## monoclinic Ti₆CoPd₅ [C2/m, monoclinic]
r2SCAN results
formation energy: -0.5 eV per atom